Simulation summary

orthorhombic barium calcium magnesium telluride BaCaMgTe₃ (space group #63) was studied in HSEsol, where its calculated direct gap Eg^dir equals 2.20 eV, its density equals 4.83 g/cm³ and its energy relative to competing phases equals 26 meV per atom. hexagonal strontium calcium copper phosphide SrCaCu₂P₂ (space group #194) was studied in DFT-HSE06, where its calculated energy band gap equals 0.0 eV. Within DD-r2SCANH with spin-orbit coupling, orthorhombic rubidium sodium copper sulfide RbNaCu₆S₄ (space group #63) is found to have a calculated energy band gap of 1.5 eV. tetragonal BaIr intermetallic (space group #123) was studied in DFT-r2SCAN, where its ΔHf equals 0.4 eV/atom.